DFT results

| Compound | Case | Method | Remark | Result |
|---|---|---|---|---|
| sapphire (Al2O3) | germanium–calcium defect pair (GeAl–CaAl), charge +1, spin 1/2, about C1 symmetry, nucleus: Ca with 6 O at 2.06 to 2.37 Å, part of the defect, 4.08 Å from the atom with the most spin | PBEsol on HSE06 geometries | - | ⁴³Ca nuclear quadrupole coupling constant -5.13 MHz; ∫(ρ↑ − ρ↓) dV over the atom's Voronoi cell 0.017 electrons |
| wurtzite GaN | iron–calcium defect pair (FeGa–CaGa), charge 0, spin 2, about Cs symmetry, nucleus: Ca with 4 N at 2.21 to 2.28 Å, part of the defect, 3.15 Å from the atom with the most spin | HSE06 | - | ⁴³Ca nuclear quadrupole coupling constant -1.92 MHz; η 0.16; ∫(ρ↑ − ρ↓) dV over the atom's Voronoi cell -0.005 electrons; PAW-sphere s spin population of the atom 0.001 electrons; p contribution to the site's PAW-sphere spin magnetisation -0.003 electrons; d-orbital spin population in the atom's PAW sphere -0.003 electrons |
| wurtzite AlN | calcium–carbon defect pair (CaAl–CN), charge +1, spin 1/2, about Cs symmetry, nucleus: Ca with 3 N at 2.17 to 2.23 Å and 1 C at 2.31 Å, part of the defect, 2.23 Å from the atom with the most spin | r2SCAN on HSE06 geometries | this charge is never the stable one; the sign means little, as η is near 1 | ⁴³Ca nuclear quadrupole coupling constant 4.83 MHz |